According to RPBE, hexagonal CeZnGe(10-14) (space group No. 194) has a RPBE-calculated oxygen adsorption energy ΔE_O* of -2.29 eV, a CO adsorption energy (RPBE) of -1.26 eV and a RPBE adsorption energy of O relative to that of CO of -1.03 eV.

At the RPBE level, the (010) surface of K2GeAs2 (space group Ibam) (remark: relaxed again to a volume 12% larger than its try's) shows a RPBE-calculated oxygen adsorption energy ΔE_O* of 0.43 eV, a CO adsorption energy (RPBE) of -0.13 eV and a RPBE adsorption energy of O relative to that of CO of 0.56 eV.

At the RPBE level, tetragonal CuPbAs(001) (space group No. 129) (slab: large) shows a RPBE-calculated oxygen adsorption energy ΔE_O* of 1.04 eV, an OOH adsorption energy (RPBE) of 3.41 eV and a RPBE adsorption energy of O relative to that of OOH of -2.37 eV.

According to RPBE, kagome Fe3Sn2(0001) has a RPBE-calculated oxygen adsorption energy ΔE_O* of -0.11 eV, a CO adsorption energy (RPBE) of -1.28 eV and a RPBE adsorption energy of O relative to that of CO of 1.17 eV.

At the RPBE level, orthorhombic CaPdSn(101) (space group No. 62) shows a RPBE-calculated oxygen adsorption energy ΔE_O* of -0.71 eV, a CO adsorption energy (RPBE) of -0.96 eV and a RPBE adsorption energy of O relative to that of CO of 0.25 eV.

According to RPBE, tetragonal Fe3Co(100) (space group No. 123) has a RPBE-calculated oxygen adsorption energy ΔE_O* of -0.65 eV, a RPBE-calculated carbon adsorption energy ΔE_C* of 1.46 eV and a DFT-RPBE ΔΔE_ads(C − O) of 2.11 eV.

According to RPBE, monoclinic CuSn2Sb3(100) (space group No. 9) (remark: relaxed again to a volume 9% larger than its try's) has a RPBE-calculated oxygen adsorption energy ΔE_O* of 0.751 eV, an OOH adsorption energy (RPBE) of 3.22 eV and a RPBE adsorption energy of O relative to that of OOH of -2.47 eV.

At the RPBE level, the (110) surface of Pd13Te3 (space group Fd-3m) shows a RPBE-calculated oxygen adsorption energy ΔE_O* of 1.40 eV, an OOH adsorption energy (RPBE) of 3.96 eV and a RPBE adsorption energy of O relative to that of OOH of -2.56 eV.

According to RPBE, cubic ScIrSb(111) (space group No. 216) has a RPBE-calculated oxygen adsorption energy ΔE_O* of -1.15 eV, a RPBE-calculated carbon adsorption energy ΔE_C* of 2.79 eV and a DFT-RPBE ΔΔE_ads(C − O) of 3.948 eV.

At the RPBE level, orthorhombic Co2Si(102) (space group No. 38) (slab: large) shows a RPBE-calculated oxygen adsorption energy ΔE_O* of -0.028 eV.

At the RPBE level, orthorhombic ScRh3Ga2 (space group No. 65) (remark: −0.27 eV on another face) shows a RPBE-calculated oxygen adsorption energy ΔE_O* of 0.68 eV.

At the RPBE level, L1₁-ordered PtCu(01-12) shows a RPBE-calculated oxygen adsorption energy ΔE_O* of 1.21 eV.

At the RPBE level, the (010) surface of Hf2ZnN (space group Cmcm) shows a RPBE-calculated oxygen adsorption energy ΔE_O* of -1.63 eV.

According to RPBE, rock-salt TiC(100) has a RPBE-calculated oxygen adsorption energy ΔE_O* of 0.21 eV.

At the RPBE level, the (001) surface of V2Fe3Pt3 (space group P4/mmm) (slab: large) shows a RPBE-calculated oxygen adsorption energy ΔE_O* of -0.702 eV.

At the RPBE level, the (101) surface of ZrIn (space group P4/mmm) shows a RPBE-calculated oxygen adsorption energy ΔE_O* of -1.93 eV.